Simulation summary

* breaking of the germanium–germanium bond in Ge(GeH3)2(OH)-GeH3 (a molecular model of germanium) by the OH⁻ anion with the N(CH3)4⁺ cation in water, microsolvated by 3 additional H2O, c(preassociated etchant) = 1 mol/L, direct path without an adduct: ωB97M-V/C-PCM//B3LYP-D4 (remark: this method missed its lab check; no saddle was found, so a constrained structure stands in for it) ΔG(TS1) vs. separated reactants (Ge-O forms, Ge-Ge breaks, 25 °C) 76.4 kJ/mol
* Si dangling bond (backed by three O) with added H near the interface of SiO2 on Si0.75Ge0.25(001) strained to Si, in the amorphous SiO2, 3.6 Å away from interface 2: HSE06 (remark: one site in one model; a lower structure may be missing; this method missed its lab check) E_b(H) at constant q = 0 (vs. free H atom, E_b > 0 means bound) 4.23 eV, E_b vs. free H atom (E_F = E_V of Si0.75Ge0.25, positive when bound) 4.23 eV, binding energy relative to an isolated H atom with the Fermi level at midgap of Si0.75Ge0.25 (positive = bound) 4.23 eV, hydrogen binding energy referenced to the isolated atom in the n-type limit (Fermi energy at the CBM of Si0.75Ge0.25, positive if favorable) 4.23 eV
* Hf on Si's site near the interface of pseudomorphic Si0.75Ge0.25 on Si(001), 2.1-Å depth into Si0.75Ge0.25 relative to interface 1, bonded to 4 Si atoms: HSE06 (remark: one site in one model) total spin moment in charge state 0 0.00 μB, nearest-neighbour distance of the Hf atom (Hf–Si), q = 0 2.591 Å, intrinsic atomic orbital (IAO) partial charge of Hf in charge state 0 0.92 e
* monolayer of MoS2, then modified (S replaced by 2 O: 2.9 per nm²), recoil ejection of S from the surface, kick along the outward normal to the S atom, which has 4 S-Mo bonds to the surface and lies 2.17 Å below the highest atom, 1.40 nm² cell at 0 K: r²SCAN molecular dynamics (remark: not checked against measurements; it passes close to another atom) threshold recoil energy 7.56 eV, recoil threshold energy normalised by the frozen-atom removal energy 1.31